Simulation summary

rhombohedral ordered Cd0.5Zn0.5S (space group R3m), -2.4% [0001] uniaxial strain / PBEsol / strain energy 3.871 meV per atom / axial stress under uniaxial loading (tensile positive) -2.210 GPa
zinc-blende Si0.5Ge0.5 (space group F-43m), +1% [110] uniaxial strain / PBEsol / strain energy 0.925 meV per atom / axial stress under uniaxial loading (tensile positive) 1.398 GPa
monoclinic S1 Se1 Zr1 (space group P21/m), ε_biax = -0.75% in the (100) plane / rVV10 / strain energy 1.199 meV per atom / ⟨σ_∥⟩ (tension positive) -1.047 GPa
double perovskite NaLa2TaO6, +1% [100] uniaxial strain / PBEsol / strain energy 0.650 meV per atom / axial stress under uniaxial loading (tensile positive) 1.530 GPa
hexagonal Ag1 Al2 Cu1 O4 (space group P-6m2), ε_biax = +1% in the (0001) plane / rMS-RPBEl / strain energy 1.952 meV per atom / ⟨σ_∥⟩ (tension positive) 3.309 GPa
monoclinic Pd3 Pt6 Sc1 Y2 (space group C2/m), ε_biax = -0.75% in the (010) plane / PET-MAD-S 1.6 (machine-learned potential) / strain energy 1.417 meV per atom / ⟨σ_∥⟩ (tension positive) -1.810 GPa
tetragonal In3 Ru1 (space group P42/mnm), shear strain of +2.4% between the [001] and [110] directions / PBEsol / strain energy 2.670 meV per atom / stress in shear 1.616 GPa
h-boron nitride, +1.5% [1-100] uniaxial strain / rVV10 / strain energy 5.153 meV per atom / axial stress under uniaxial loading (tensile positive) 12.00 GPa
trigonal Al2 In4 P1 Sb5 (space group P3m1), +3% biaxial (0001) strain at constant perpendicular cell length / HSE06 / strain energy 19.85 meV per atom / ⟨σ_∥⟩ (tension positive) 3.147 GPa
trigonal Cd2 Hg1 S6 Zn3 (space group P3m1), ε_biax = +2% in the (10-10) plane / r²SCAN / strain energy 5.923 meV per atom / ⟨σ_∥⟩ (tension positive) 2.101 GPa
rock-salt ScS (space group Fm-3m), +3.6% uniaxial strain along [110] / PET-OMat-S (machine-learned potential) / strain energy 5.650 meV per atom / axial stress under uniaxial loading (tensile positive) 3.068 GPa
cubic lead metasilicate (space group Pm-3m), ε_biax = -1.5% in the (001) plane / r²SCAN / strain energy 4.078 meV per atom / ⟨σ_∥⟩ (tension positive) -4.374 GPa